## monoclinic SnSi7 [Cm]
PBEsol results
mean distance from Si to its 4 nearest neighbours: 2.397 Å
mean distance from Sn to its 4 nearest neighbours: 2.524 Å

## monoclinic Ge3SnSi2N8 [Pm]
PBE results
mean distance from Si to its 4 nearest neighbours: 1.765 Å
mean distance from Sn to its 4 nearest neighbours: 1.999 Å

## Si2GeN4 [Imma]
PBE results
mean distance from Si to its 4 nearest neighbours: 1.858 Å

## Mg2SnSiN4 [Pc]
PBEsol results
mean distance from Si to its 4 nearest neighbours: 1.762 Å

## monoclinic Ge3Sn2SiN8 [Pm]
PBE results
mean distance from Si to its 4 nearest neighbours: 1.806 Å
mean distance from Sn to its 4 nearest neighbours: 2.022 Å

## monoclinic Si5Ge2Sn3 [Cm]
PBEsol results
mean distance from Si to its 4 nearest neighbours: 2.449 Å

## monoclinic TiSiCO6 [P2]
PBE results
mean distance from Si to its 4 nearest neighbours: 1.631 Å
mean distance from C to its 4 nearest neighbours: 1.387 Å